Computed values

monoclinic La2AlCrO6 [No. 12] by r²SCAN+U -> E_f -3.45 eV per atom
Pd2Se3S [C2/m] by r²SCAN+rVV10 -> E_f -0.30 eV per atom